Computed values

Calculations on an O atom (neighbours In at 2.14 Å (which has 6 O), In at 2.16 Å (6 O), In at 2.17 Å (5 O), In at 2.21 Å (5 O); 3.04 Å from the defect) at an O vacancy (charge 0; the missing O was bonded to 3 In; nearest metals In at 2.3 Å, In at 2.3 Å, In at 2.4 Å, In at 2.8 Å and In at 3.2 Å) in amorphous In-Zn oxide (In:Zn = 5:1) with LAK on r²SCAN geometries (remark: such values missed their lab check; a learned potential made the glass) yield a quadrupole coupling C_Q of ¹⁷O of 1.16 MHz and a field-gradient asymmetry η of 0.63.

With HSE06 on r²SCAN geometries, we obtain for an O atom (bonded to 3 In and 1 Ga at 1.85 to 2.26 Å) in amorphous In-Ga oxide (In:Ga = 3:1) (defect-free, quenched sample 8) (remark: such values missed their lab check; a learned potential made the glass) a quadrupole coupling C_Q of ¹⁷O of -3.08 MHz.

Calculations on an O atom (bonded to 2 In, 1 Ga and 1 Zn at 1.88 to 2.62 Å) in amorphous mixed oxide of indium, gallium and zinc in the atomic proportions 3:2:1 (quenched, defect-free, sample ID 4) with HSE06 on r²SCAN geometries (remark: such values missed their lab check; a learned potential made the glass) yield a quadrupole coupling C_Q of ¹⁷O of 3.32 MHz.

With HSE06 on r²SCAN geometries, we obtain for an O atom (bonded to 1 In and 3 Zn; 3.31 Å from the defect) at an O vacancy holding one H (charge +1; as H on metal; the missing O was bonded to 4 Zn; nearest metals Zn at 1.8 Å, Zn at 1.8 Å, Zn at 2.0 Å, Zn at 2.4 Å and Zn at 3.1 Å) in amorphous indium-zinc oxide (1:2 In:Zn) (remark: such values missed their lab check; a learned potential made the glass) a quadrupole coupling C_Q of ¹⁷O of -1.37 MHz.

Calculations on an O atom (bonded to 1 In, 1 Ga and 2 Zn; 2.15 Å from the defect) at an O vacancy (charge +2; the missing O was bonded to 1 In, 1 Ga and 1 Zn; nearest metals Ga at 1.9 Å, Zn at 2.0 Å, In at 2.6 Å, Ga at 3.3 Å and Ga at 3.3 Å) in amorphous mixed oxide of indium, gallium and zinc in the atomic proportions 2:1:2 with LAK on r²SCAN geometries (remark: such values missed their lab check; a learned potential made the glass; includes a lasting rearrangement of the glass) yield a quadrupole coupling C_Q of ¹⁷O of 2.83 MHz.

Calculations on an O atom (bonded to 2 Ga and 2 Zn; 2.85 Å from the defect) at interstitial H (charge -1; as a hydroxyl; nearest metals Zn at 2.3 Å, Zn at 2.5 Å, Zn at 2.6 Å, Zn at 2.6 Å and Ga at 2.8 Å) in amorphous gallium-zinc oxide (1:1 Ga:Zn) with DFT-r2SCAN (remark: such values missed their lab check; a learned potential made the glass; metals trap two of the electrons) yield a quadrupole coupling C_Q of ¹⁷O of 3.27 MHz and a field-gradient asymmetry η of 0.61.

With HSE06 on r²SCAN geometries, we obtain for an O atom (bonded to 4 Zn; 3.98 Å from the defect) at interstitial H (charge -1; as a hydroxyl; nearest metals Zn at 2.3 Å, Zn at 2.3 Å, Zn at 2.4 Å, Zn at 2.6 Å and Zn at 2.9 Å) in amorphous gallium-zinc oxide (1:5 Ga:Zn) (remark: such values missed their lab check; a learned potential made the glass; it may ionize in a larger cell; metals trap two of the electrons, and in HSE06 such forms are almost never as stable as charge +1; includes a lasting rearrangement of the glass) a quadrupole coupling C_Q of ¹⁷O of -2.18 MHz.

With LAK on r²SCAN geometries, we obtain for an O atom (bonded to 2 In and 1 Ga; 2.89 Å from the defect) at an O vacancy (charge 0; the missing O was bonded to 2 In and 1 Ga; nearest metals Ga at 1.6 Å, In at 2.0 Å, In at 2.6 Å, In at 3.1 Å and In at 3.4 Å) in amorphous indium-gallium oxide (2:1 In:Ga) (remark: such values missed their lab check; a learned potential made the glass) a quadrupole coupling C_Q of ¹⁷O of 5.65 MHz.

Calculations on an O atom (bonded to 1 Ga and 2 Zn at 1.80 to 1.95 Å) in amorphous gallium-zinc oxide (2:1 Ga:Zn) (quenched, defect-free, sample ID 8) with HSE06 on r²SCAN geometries (remark: such values missed their lab check; a learned potential made the glass) yield a quadrupole coupling C_Q of ¹⁷O of 5.03 MHz.

With HSE06 on r²SCAN geometries, we obtain for an O atom (bonded to 1 In and 2 Ga; 2.91 Å from the defect) at an O vacancy (charge +2; the missing O was bonded to 1 In and 2 Ga; nearest metals Ga at 1.9 Å, Ga at 2.3 Å, In at 2.5 Å, In at 3.0 Å and Ga at 3.2 Å) in amorphous mixed oxide of indium, gallium and zinc in the atomic proportions 2:3:1 (remark: such values missed their lab check; a learned potential made the glass) a quadrupole coupling C_Q of ¹⁷O of 5.25 MHz.

Calculations on an O atom (bonded to 3 In and 1 Ga; 3.20 Å from the defect) at interstitial H (charge +1; as a hydroxyl; nearest metals Ga at 2.4 Å, Ga at 2.5 Å, In at 2.6 Å, In at 2.6 Å and In at 2.7 Å) in amorphous indium-gallium oxide (1:1 In:Ga) with HSE06 on r²SCAN geometries (remark: such values missed their lab check; a learned potential made the glass) yield a quadrupole coupling C_Q of ¹⁷O of -3.38 MHz.

Calculations on an O atom (bonded to 4 In; 3.71 Å from the defect) at interstitial H (charge -1; as a hydroxyl; nearest metals In at 2.6 Å, In at 2.7 Å, In at 2.7 Å, In at 2.9 Å and In at 2.9 Å) in amorphous In2O3 with HSE06 on r²SCAN geometries (remark: such values missed their lab check; a learned potential made the glass; metals trap two of the electrons, and in HSE06 such forms are almost never as stable as charge +1; includes a lasting rearrangement of the glass) yield a quadrupole coupling C_Q of ¹⁷O of -1.63 MHz.